DFT results

## orthorhombic Li2SiO3 (space group Cmc2_1, No. 36)
r2SCAN results
magnetization M: 0.00 μ_B/atom

## AgFe(SO4)2 (space group C2/m)
r2SCAN+U results
magnetization M: 0.00 μ_B/atom

## hexagonal LiIO3 (space group P6_3, No. 173)
PBE results
magnetization M: 0.00 μ_B/atom

## triclinic KFePO4 (space group P-1, No. 2)
r2SCAN+U results
magnetization M: 0.00 μ_B/atom

## tetragonal AgBiOS (space group P4/nmm, No. 129)
HSE06+D3 results
magnetization M: 0.00 μ_B/atom

## tetragonal Eu2RuN2H2 (space group I4/mmm, No. 139)
r2SCAN results
magnetization M: 1.62 μ_B/atom

## tetragonal MnAlGe (space group I4/mmm, No. 139)
r2SCAN results
magnetization M: 0.00 μ_B/atom
measured: MnAlGe (Cu2Sb type, P4/nmm): saturation moment per atom = 0.567 μB (spontaneous moment)

## orthorhombic Na2Pd3Se4 (space group Immm, No. 71)
r2SCAN results
magnetization M: 0.00 μ_B/atom